Computed values

polar orthorhombic hafnium dioxide in No. 29, silicon substitutional on hafnium complexed with a silicon substitutional on hafnium, lowest-energy structure taken separately for each charge
functional: hybrid DFT (HSE06)
remark: its two charges lie on unlike sites or axes; not checked against measurements
(0/2-) CTL above the VBM: 4.52 eV
pressure coefficient of the (0/-2) transition level relative to the valence band maximum: 58 meV/GPa
∂(E_CBM − ε(0/-2))/∂P: -49 meV/GPa

beta-trisilicon tetranitride, iridium substitutional on silicon, μ_tot(q = +1) = 0 μB, μ_tot(q = 0) = 1 μB
functional: DFT (r2SCAN)
remark: this method missed its lab check
(+/0) CTL above the VBM: 1.16 eV
(+/0) CTL below the CBM: 3.83 eV